Within LDA, Ba4HfZr3O12 in Im-3m (-1% biaxial strain in the (001) plane) is found to have an electron effective mass m* of 0.45 m₀. Within r2SCAN, PbAs2O6 in P-31m is found to have a calculated Eg^dir of 3.081 eV. Within PBEsol, YScGaN3 in P3m1 is found to have a lowest zone-centre optic mode frequency (negative when imaginary) of 63.59 cm^-1. Within vdW-DF-C09, Fe2RhCo in P4/mmm (strained +2.25% in shear between [100] and [001]) is found to have a magnetic moment per atom of 2.13 μ_B/atom. TiCo2Al2 in I4/mmm ((001)-plane biaxial strain: +1%) was studied in PBE, where its cell parameter a equals 2.818 Å, its lattice parameter c equals 16.96 Å, its mass density equals 5.418 g cm⁻³, its average nearest-neighbor distance equals 2.536 Å, its minimum first-shell coordination distance d_min of Co equals 2.431 Å and its first-shell Co bond distance (max.) equals 2.903 Å. PdCoOS in R3m was studied in AM05 (remark: doubtful), where its average DOS within approximately ±0.2 eV of the Fermi level equals 0.453 states/eV per atom. Within PBE+rVV10L, ZrTaC2 in P2/m is found to have an average DOS within approximately ±0.4 eV of the Fermi level of 0.272 states/eV per atom. CoPtAl2 in P4/mmm (fixed CoNiAl2 cell) was studied in PBE, where its average DOS within approximately ±0.2 eV of the Fermi level equals 0.391 states/eV per atom, its mean Fermi velocity ⟨vF⟩ equals 5.649 10⁵ m/s, its spin polarisation of the electronic states near the Fermi level equals 7.34 % and its largest atomic spin magnetic moment equals 0.701 μ_B. Within r2SCAN, ordered Zr0.5Hf0.5C in R-3m is found to have a lowest zone-centre optic mode frequency (negative when imaginary) of 156.7 cm^-1. Within r2SCAN, NaBaHfBiO6 in F-43m (under uniaxial strain of -1.5% in the [110] direction) is found to have a mass density of 7.571 g cm⁻³, an average nearest-neighbor distance of 2.212 Å, a minimum first-shell coordination distance d_min of Hf of 2.047 Å, a first-shell Hf bond distance (max.) of 2.066 Å and an average strain perpendicular to the loading direction of 0.422 %. Within WC, SnZnSeTe in P3m1 is found to have an elastic constant C11 of 46.67 GPa, an elastic constant C12 of 26.29 GPa, an elastic constant C13 of 28.86 GPa, an elastic constant C33 of 54.59 GPa and an elastic constant C44 of -27.95 GPa. monoclinic Ni4B3 (+3% biaxial strain in (100), no Poisson relaxation) was studied in PBEsol, where its average DOS within approximately ±0.4 eV of the Fermi level equals 0.464 states/eV per atom. Sb2PI in R-3m (P = 4.5 GPa) was studied in PET-OMat-S (machine-learned potential), where its average volume per atom equals 25.3 A^3/atom. GaAlO3 in R32 (-2% biaxial strain in the (0001) plane) was studied in PBEsol, where its strain energy per atom equals 12.60 meV atom⁻¹ and its mean biaxial stress (tension positive) equals -10.88 GPa. Within PET-OMat-S (machine-learned potential), Cd2MgZnTe4 in Ama2 is found to have a bulk modulus B0 of 36 GPa. LaNbC2 in P4/mmm was studied in PBE, where its average volume per atom equals 14.9 A^3/atom.